{"formula": "CrB-type LaGa", "xc": "DFT (r2SCAN)", "La-site Vzz [×10²¹ V/m²]": -1.62, "La-site field-gradient asymmetry parameter": 0.85, "magnitude of CQ(La) [MHz]": 8.07, "highest ν_NQR(La) [MHz]": 1.60, "Ga-site Vzz [×10²¹ V/m²]": -2.66, "Ga-site field-gradient asymmetry parameter": 0.80}
{"formula": "Sr2Ir3Sb4", "sg": "Fmmm", "xc": "DFT (r2SCAN)", "reflectivity for light of wavelength 450 nm [%]": 52, "reflectivity for light of wavelength 550 nm [%]": 47, "reflectivity for light of wavelength 633 nm [%]": 48, "reflectivity for light of wavelength 650 nm [%]": 47}
{"formula": "ZnNiFeO(PO4)2", "sg": "Pnma", "xc": "r²SCAN+U", "average volume per atom [Å³/atom]": 11.2}
{"formula": "Sc3Ni2CuAl3", "sg": "P-62m", "xc": "DFT (r2SCAN)", "elastic constant C11 [GPa]": 191, "elastic constant C12 [GPa]": 62.0, "elastic constant C13 [GPa]": 97.1, "elastic constant C33 [GPa]": 133, "elastic constant C44 [GPa]": 85.0}
{"formula": "Sr2Ni4InGe3", "sg": "P-4m2", "xc": "DFT (r2SCAN)", "per-atom electron population of the occupied Ni(3d) states": 8.9, "band center ε_3d − EF of occupied Ni states [eV]": -1.78, "per-atom electron population of the occupied In(5s) states": 1.3, "band center ε_5s − EF of occupied In states [eV]": -5.78, "per-atom electron population of the occupied In(5p) states": 2.3, "band center ε_5p − EF of occupied In states [eV]": -3.10}
{"formula": "PtZnGa", "sg": "P4/nmm", "xc": "DFT (r2SCAN)", "average volume per atom [Å³/atom]": 17.3}
{"formula": "LaPd8Au4", "sg": "I4/mmm", "xc": "DFT (r2SCAN)", "bulk resistivity times mean free path along the axis where the product is largest [×10⁻¹⁶ Ω m²]": 20.2}
{"formula": "Nb12IrPt3", "sg": "Pmmm", "xc": "DFT (r2SCAN)", "mean Nb Bader volume [Å³]": 15.1, "mean Ir Bader volume [Å³]": 23.7, "mean Pt Bader volume [Å³]": 23.4}
{"formula": "BeZrTe", "sg": "Cmmm", "xc": "r²SCAN+rVV10", "average Bader charge of Zr [e]": 1.40, "average Bader charge of Te [e]": -1.17}
{"formula": "Ca2VO3", "sg": "P-3m1", "xc": "r²SCAN+U", "pressure derivative of the band gap [meV/GPa]": -16.2, "theoretical band-gap deformation potential dE_g/d ln V [eV]": 2.22, "theoretical direct-gap volume deformation potential aV [eV]": 2.18, "d ln M/d ln V": 0.23, "bulk modulus −V(∂P/∂V) [GPa]": 137}
{"formula": "Zn2SnS4", "sg": "P-42m", "xc": "DFT (r2SCAN)", "average electron effective mass [m_e]": 0.26}
{"formula": "CuRhS2", "sg": "R3m", "xc": "DFT (r2SCAN)", "electron density-of-states effective mass [m_e]": 1.7, "effective conduction band density of states (300 K) [cm^-3]": 5.8e+19, "E_CB2 − E_CB1 [eV]": 1.37, "hole effective mass [m_e]": 2.1, "hole density-of-states effective mass [m_e]": 7.5, "effective density of states at the valence band edge at 300 K [cm^-3]": 5.1e+20}
{"formula": "BaMgRh", "sg": "P4/nmm", "xc": "DFT (r2SCAN)", "reflectivity for light of wavelength 450 nm [%]": 52, "reflectivity for light of wavelength 550 nm [%]": 51, "reflectivity for light of wavelength 633 nm [%]": 57, "reflectivity for light of wavelength 650 nm [%]": 57}
{"formula": "Ni3Pt13", "sg": "Amm2", "xc": "DFT (r2SCAN)", "magnetic moment [μ_B/atom]": 0.43}
{"formula": "YSbSe3", "sg": "P21/m", "xc": "r²SCAN+rVV10", "mean Y Bader volume [Å³]": 15.4, "mean Sb Bader volume [Å³]": 23.1, "mean Se Bader volume [Å³]": 34.4}
{"formula": "Y2Ni7Al12", "sg": "P-6", "xc": "DFT (r2SCAN)", "average Bader charge of Y [e]": 1.67, "average Bader charge of Ni [e]": -2.88, "average Bader charge of Al [e]": 1.40}